Formula; Symmetry; Theory; E_form [eV atom⁻¹]
YAuSi; P-6m2; AM05; -0.9
In4BAs3Sb2; Cm; r2SCAN; -0.1